{"compound": "beta-Si₃N₄ (0001) surface, 6.0 NH₂/nm² + 6.0 NH/nm²", "system": "reaction N-H* + VCl4 → N-VCl3* + HCl (first ligand exchange), 1.50 nm² supercell", "method": "r2SCAN+rVV10", "d(V–N) at the TS (bond formed) [Å]": 1.84, "R(N-H) in the transition-state geometry, bond broken [Å]": 1.54, "R(V-Cl) in the transition-state geometry, bond broken [Å]": 2.84, "lower bound on ν‡ (imaginary mode, absolute value) [1/cm]": 257}